- CaSO4 (P6222), neutral Ca vacancy, 36-atom cell, from the pure elements: DFT-PBEsol formation enthalpy 11.25 eV
- CdZrN2 (R-3m), neutral Cu interstitial, 28-atom cell, from the pure elements: MACE-MPA-0 (machine-learned potential) formation enthalpy 2.00 eV
- Zn3SSeTe (P3m1), neutral Zn vacancy (next to 3 Se and 1 Te), under +0.75% of biaxial strain in the (0001) plane (on the ordered crystal's own axes), 24-atom cell, from the pure elements: LAK (remark: doubtful: it includes the strain energy of another functional's geometry) formation enthalpy 3.07 eV
- orthorhombic tantalum niobium vanadium nitride (TaNbVN3) (No. 38), neutral vanadium antisite on the niobium site, 30-atom cell, chemical potentials of the pure elements: PET-OMat-S (machine-learned potential) formation enthalpy 0.00 eV
- trigonal hafnium niobium chromium nitride (HfNbCrN3) (No. 156), neutral hafnium vacancy, 24-atom cell, chemical potentials of the pure elements: PET-OMat-S (machine-learned potential) formation enthalpy 2.41 eV
- trigonal ordered Ba0.5Sr0.5PtAs (No. 164), neutral barium vacancy, 24-atom cell, chemical potentials of the pure elements: DFT (LDA) (remark: doubtful: it includes the strain energy of another functional's geometry) formation enthalpy 4.84 eV
- rhombohedral ordered GaAl0.5In0.5O3 (No. 146), neutral aluminum antisite on the indium site, 40-atom cell, chemical potentials of the pure elements: MACE-MPA-0 (machine-learned potential) formation enthalpy -3.35 eV
- tetragonal barium niobium titanium oxide (Ba2NbTiO6) (No. 123), neutral oxygen vacancy (next to 1 Nb and 1 Ti), 30-atom cell, chemical potentials of the pure elements: MACE-MPA-0 (machine-learned potential) formation enthalpy 5.88 eV
- orthorhombic ordered Sn0.25Ge0.75O2 (No. 65), neutral tin antisite on the germanium site (site 1 of 2), 24-atom cell, chemical potentials of the pure elements: DFT-PBEsol formation enthalpy 0.33 eV
- beta-trisilicon tetranitride, neutral interstitial lithium, 28-site supercell, μ_N at the N-rich limit: revTPSS (remark: doubtful: it includes the strain energy of another functional's geometry) formation enthalpy 2.10 eV
- cubic sodium calcium yttrium selenide (Na3CaYSe4) (No. 215), neutral calcium antisite on the sodium site, 36-atom cell, chemical potentials of the pure elements: PET-OMat-S (machine-learned potential) formation enthalpy -0.74 eV
- orthorhombic ordered Cd0.5Hg0.5S0.5Se0.5 (No. 25), neutral selenium antisite on the mercury site, 32-atom cell, chemical potentials of the pure elements: DFT (r2SCAN) (remark: doubtful: it includes the strain energy of another functional's geometry) formation enthalpy 1.89 eV
- trigonal ordered MoSSe0.5Te0.5 (No. 156), neutral molybdenum vacancy (next to 3 S and 3 Se), 24-atom cell, chemical potentials of the pure elements: r²SCAN+D3(BJ) formation enthalpy 5.95 eV
- hexagonal CaIn2 intermetallic (No. 194), neutral calcium vacancy, 36-site supercell, μ_In at the In-rich limit: PET-MAD-S 1.6 (machine-learned potential) formation enthalpy 0.17 eV
- orthorhombic lanthanum manganese silicide (LaMnSi2) (No. 63), neutral lanthanum vacancy, 32-atom cell, chemical potentials of the pure elements: PET-OMat-S (machine-learned potential) formation enthalpy 3.98 eV
- trigonal Ge2SiC (No. 156), neutral germanium vacancy (next to 1 C), 32-atom cell, chemical potentials of the pure elements: PET-OMAD-S (machine-learned potential) formation enthalpy 0.11 eV
- tetragonal ScGe2NbO8 (No. 82), neutral germanium vacancy (site 1 of 2), 24-atom cell, chemical potentials of the pure elements: MACE-MPA-0 (machine-learned potential) formation enthalpy 10.18 eV
- tetragonal strontium gold oxide (SrAu2O4) (No. 88), neutral gold vacancy, 28-atom cell, chemical potentials of the pure elements: SevenNet-0 (machine-learned potential) formation enthalpy 3.20 eV
- MgZn2Te3 (Pmm2), neutral Zn vacancy (site 2 of 3), 24-atom cell, from the pure elements: PBE+D3(BJ) (remark: doubtful: it includes the strain energy of another functional's geometry) formation enthalpy 2.64 eV
- WSeTe, neutral selenium vacancy in a sheet, 36-atom cell, chemical potentials of the pure elements: DFT-PBEsol formation enthalpy 3.17 eV
- Cd2SeSO8 (Pm), neutral Cd vacancy (site 2 of 2), 24-atom cell, from the pure elements: WC (remark: doubtful: it includes the strain energy of another functional's geometry) formation enthalpy 5.84 eV
- orthorhombic CsNC (No. 38), neutral carbon self-interstitial, 36-atom cell, chemical potentials of the pure elements: DFT (r2SCAN) (remark: doubtful: it includes the strain energy of another functional's geometry) formation enthalpy 0.79 eV
- hexagonal Ca3VCAs2 (No. 187), neutral arsenic antisite on the carbon site, 28-atom cell, chemical potentials of the pure elements: DFT (r2SCAN) (remark: doubtful: it includes the strain energy of another functional's geometry) formation enthalpy -2.33 eV
- tetragonal nickel cobalt sulphide (No. 141), neutral nickel vacancy, 28-atom cell, chemical potentials of the pure elements: PET-OMat-S (machine-learned potential) formation enthalpy 1.53 eV
- B2SbAs (R3m), neutral B vacancy (next to 1 As and 3 Sb), 32-atom cell, from the pure elements: DFT-PBEsol formation enthalpy 0.50 eV
- In2AlSb2As (P3m1), neutral As-on-In antisite (next to 4 Sb), 24-atom cell, from the pure elements: DFT-PBEsol formation enthalpy 1.09 eV
- trigonal cobalt nickel silicide (Co2NiSi6) (No. 164), neutral interstitial hydrogen, 36-atom cell, chemical potentials of the pure elements: RPBE (remark: doubtful: it includes the strain energy of another functional's geometry) formation enthalpy 1.02 eV
- trigonal ordered Ge0.375Si0.625 (No. 156), neutral germanium self-interstitial, 32-site supercell, μ_Si at the Si-rich limit: MACE-MPA-0 (machine-learned potential) formation enthalpy 2.88 eV
- rhombohedral ordered Ga0.5Al1.5O3 (No. 146), neutral aluminum vacancy (site 1 of 3), 40-atom cell, chemical potentials of the pure elements: DFT-PBE (remark: doubtful: it includes the strain energy of another functional's geometry) formation enthalpy 11.69 eV
- orthorhombic LaTeCl (No. 62), neutral lanthanum vacancy, 24-atom cell, chemical potentials of the pure elements: revPBE+D3(BJ) (remark: doubtful: it includes the strain energy of another functional's geometry) formation enthalpy 7.36 eV
- kesterite-type copper zinc tin sulphide, neutral tin antisite on the zinc site, 32-atom cell, chemical potentials of the pure elements: PET-MAD-S 1.6+D3(BJ) (machine-learned potential) formation enthalpy 2.44 eV
- monoclinic titanium niobium nitride (Ti7NbN8) (No. 12), neutral nitrogen vacancy (site 4 of 4), 32-atom cell, chemical potentials of the pure elements: DFT (r2SCAN) (remark: doubtful: it includes the strain energy of another functional's geometry) formation enthalpy 2.46 eV